[LDA + Landauer transport] symmetric tilt grain boundary in hcp Ti with tilt axis [1-210] and grain boundary plane (30-34) (remark: the same calculation in r2SCAN missed its lab check; its magnetic state is unsure): RA_↑ = 4.90 fΩ m², spin-resolved specific resistance (spin down) = 4.90 fΩ m²
[scalar-relativistic r²SCAN] Si + Si system (two neutral atoms in free space), lowest state identified, atoms colliding head-on, vs. initial relative kinetic energy (remark: not checked against measurements): internuclear separation at closest approach for E = 1 eV = 1.628 Å, internuclear separation at closest approach for E = 3 eV = 1.548 Å, internuclear separation at closest approach for E = 10 eV = 1.377 Å, internuclear separation at closest approach for E = 30 eV = 1.137 Å, internuclear separation at closest approach for E = 100 eV = 0.834 Å, internuclear separation at closest approach for E = 300 eV = 0.606 Å
[r²SCAN on r²SCAN+rVV10 geometries] Si(100)-(2×1), with one OH and one H on each dimer, and every OH on the same side of the row, C atom (bonded to H, 2 C and Mg; one of 10 alike) of intact adsorbed MgCp2, coverage 0.85 per nm²: ground-state QTAIM charge of C = -0.20 e, Bader charge on C in the core-hole state, including the charge of the hole = -1.31 e, Bader electron gain ΔN of the adsorbate in response to core ionization (overestimates the transferred charge) = 0.08, max–min spread in initial-state C 1s chemical shifts among like atoms = 0.50 eV
[scalar-relativistic Hartree-Fock] neutral Ar atom interacting with a neutral Cd atom in vacuum, lowest-lying state found, measured from the free-atom dissociation limit (remark: not checked against measurements): interatomic potential energy U(r) at r = 0.25 Å = 9086.3 eV, interatomic potential energy U(r) at r = 0.3 Å = 6076.8 eV, interatomic potential energy U(r) at r = 0.35 Å = 4149.5 eV, interatomic potential energy U(r) at r = 0.4 Å = 2904.9 eV, interatomic potential energy U(r) at r = 0.5 Å = 1564.2 eV, interatomic potential energy U(r) at r = 0.6 Å = 921.8 eV